Task: estimate the r²SCAN result for Pd2AuSb (P4/mmm).
Answer: number of electrons in occupied 4d states per Pd atom 9.4, EF-referenced center of mass of the occupied Pd 4d partial DOS -2.88 eV, number of electrons in occupied 5d states per Au atom 9.7, EF-referenced center of mass of the occupied Au 5d partial DOS -4.29 eV, number of electrons in occupied 5s states per Sb atom 1.7 and EF-referenced center of mass of the occupied Sb 5s partial DOS -9.36 eV